formula, symmetry, system, method, electron work function [eV]
CaAg, Cmcm, "(001) surface, 9.1 Å film", DFT-LDA, 3.34